Calculated properties

| compound | symmetry | system | theory | result |
|---|---|---|---|---|
| Si2N2O | - | recoil event initiated on the silicon sublattice, sinoite-type, a > b > c, 3 N + 1 O coordinated site, 200 atoms, T = 0 K, PKA direction [-1 0.3 -0.33], 23° off the closest bond, passing 0.6 Å from the O atom 1.5 Å ahead, one run with a 32.6 eV recoil | r2SCAN molecular dynamics | PKA kinetic energy at t = 37.58 fs 1.41 eV; PKA kinetic energy at t = 55.86 fs 0.72 eV; PKA kinetic energy at t = 82.77 fs 0.24 eV; PKA kinetic energy at t = 124.73 fs 0.11 eV; PKA kinetic energy at t = 185.21 fs 0.11 eV; PKA kinetic energy at t = 276.43 fs 0.23 eV |
| BN | F-43m, No. 216 | recoil event initiated on the boron sublattice, one 51.4 eV recoil event along [1 1 0.17] in a 184-atom cell at 0 K, 4-fold coordinated by N, launched 28° from the vector to a bonded neighbour, initial line of flight passing 0.3 Å from the B atom 2.5 Å ahead | r2SCAN molecular dynamics | PKA kinetic energy at t = 2.23 fs 41.39 eV; PKA kinetic energy at t = 3 fs 33.82 eV; PKA kinetic energy at t = 4.7 fs 26.92 eV; PKA kinetic energy at t = 6.7 fs 18.66 eV; PKA kinetic energy at t = 10.33 fs 11.34 eV; PKA kinetic energy at t = 15.02 fs 8.46 eV |
| ordered In0.5Ga0.5As | - | recoil event initiated on the indium sublattice, CuAu-type ordered zincblende, As_4 first-neighbour shell, 144 atoms, T = 0 K, direction about 3° from [100] and 56° to the closest bond, passing 1.9 Å from the As atom 4.5 Å ahead, one MD run with a 18.8 eV recoil | r2SCAN molecular dynamics | PKA kinetic energy at t = 835.47 fs 0.05 eV |
| WS2 | - | recoil event initiated on the sulfur sublattice, 2H phase, one run with a 9.09 eV PKA bonded to 3 W atoms, 150-atom cell at 0 K, r2SCAN+rVV10 lattice constants, PKA launched ~3° off [000-1] and 128° from the vector to a bonded neighbour, aimed 0.2 Å wide of the W atom 4.7 Å in front | r2SCAN molecular dynamics | PKA kinetic energy at t = 42.52 fs 0.42 eV; PKA kinetic energy at t = 58.44 fs 0.14 eV; PKA kinetic energy at t = 90.29 fs 0.46 eV; PKA kinetic energy at t = 132.76 fs 0.03 eV; PKA kinetic energy at t = 196.1 fs 0.10 eV; PKA kinetic energy at t = 296.95 fs 0.49 eV |